[r²SCAN+rVV10] MoB (001) covered by Sn (110): work of separation per unit area = 2.03 J/m^2, shortest nearest-neighbour distance across the interface = 2.33 Å, contact potential difference Φ(Sn) − Φ(MoB) = -0.104 eV